Simulation summary

r2SCAN run on L12 Ni3Fe (Pm-3m), Ru_Fe, 1/8 substitution finished: lattice constant a = 3.526 Å, mean distance from the doped site to its 12 nearest neighbours = 2.515 Å, change in volume per atom = 1.002 %
HSE06 run on MgRuO4, (001) film, about 10 Å thick (on the ordered crystal's own axes), with S for the outermost O (remark: doubtful) finished: ionization potential = 6.31 eV
r²SCAN+D3(BJ) run on triclinic InSe3 (P1), isolated sheet, 1L nanosheet finished: formation energy = -0.28 eV per atom
LDA run on HfCrSi (Pnma), Y substituting for Hf, 1 in 8 finished: density of states within about 0.4 eV of the Fermi level = 0.693 states/eV per atom
r2SCAN run on tetragonal EuRu2As2(101) surface (I4/mmm), thickness t = 11.6 Å finished: net magnetic moment = 1.42 μB per atom
r2SCAN run on tetragonal BaMg2Ag4 (I4/mmm), Cd_Mg, 1/8 substitution finished: lattice constant a = 7.359 Å, lattice constant c = 5.782 Å, mean distance from the doped site to its 10 nearest neighbours = 3.029 Å, change in volume per atom = -0.138 %
optPBE-vdW run on Ag2ZnIn2S5 (Cm), (010) surface, 4.0 Å film finished: calculated smallest direct gap = 1.346 eV
r²SCAN+SOC run on ScBiS2 (P1), neutral S vacancy (site 2 of 4), 32-atom cell, from the pure elements (remark: doubtful: it includes the strain energy of another functional's geometry) finished: formation energy = 2.06 eV
PBEsol run on hexagonal Sc2Mn3Fe (P63/mmc), Sc_Fe (q = 0), 36-atom simulation cell, with respect to the elemental phases finished: formation energy = 1.87 eV
r2SCAN run on monoclinic Pd5Sn(010) surface (C2/m), thickness t = 8.0 Å finished: density of states within about 0.2 eV of the Fermi level = 0.690 states/eV per atom
r2SCAN run on orthorhombic YPtAg(010) surface (Cmcm), thickness t = 19.0 Å finished: work function = 2.60 eV
DSH run on cotunnite hafnium(IV) oxide (Pnma) finished: calculated widest gap near the Fermi level = 5.563 eV, calculated gap between filled and empty levels = 5.563 eV [measured: HfO2 (monoclinic, P21/c): band gap 5.8 eV]